According to scalar-relativistic PBE0, an isolated pair of neutral Au and Pb atoms (lowest electronic state found, relative to the separate atoms) (remark: not checked against measurements) has an interaction energy at a separation of 0.45 Å of 8365.0 eV, an interaction energy at a separation of 0.5 Å of 5834.1 eV, an interaction energy at a separation of 0.6 Å of 3087.4 eV, an interaction energy at a separation of 0.7 Å of 1755.7 eV, an interaction energy at a separation of 0.8 Å of 1039.4 eV and an interaction energy at a separation of 0.9 Å of 636.8 eV.

According to scalar-relativistic LDA, an isolated pair of neutral He and Hg atoms (lowest electronic state found, relative to the separate atoms) (remark: not checked against measurements) has an interaction energy at a separation of 2.4 Å of 0.145 eV, an interaction energy at a separation of 2.6 Å of 0.054 eV, an interaction energy at a separation of 2.8 Å of 0.010 eV and an interaction energy at a separation of 3 Å of -0.009 eV.

At the scalar-relativistic r²SCAN level, a single gas-phase pair of neutral N and As atoms (lowest electronic state found, relative to the separate atoms) (remark: not checked against measurements) shows an interaction energy at a separation of 0.4 Å of 920.6 eV, an interaction energy at a separation of 0.45 Å of 654.9 eV, an interaction energy at a separation of 0.5 Å of 477.0 eV, an interaction energy at a separation of 0.6 Å of 269.1 eV, an interaction energy at a separation of 0.7 Å of 162.1 eV and an interaction energy at a separation of 0.8 Å of 99.52 eV.

According to scalar-relativistic PBE0, an isolated pair of neutral Xe and Cs atoms (lowest electronic state found, relative to the separate atoms) (remark: not checked against measurements) has an interaction energy at a separation of 0.35 Å of 10495.7 eV, an interaction energy at a separation of 0.4 Å of 7298.7 eV, an interaction energy at a separation of 0.45 Å of 5231.1 eV, an interaction energy at a separation of 0.5 Å of 3830.2 eV, an interaction energy at a separation of 0.6 Å of 2114.4 eV and an interaction energy at a separation of 0.7 Å of 1288.3 eV.